{"formula": "NaCaMgSbTe", "sg": "P3m1", "xc": "r²SCAN with the gap of HSE06, with independent particles", "largest principal refractive index at 532 nm": 3.33}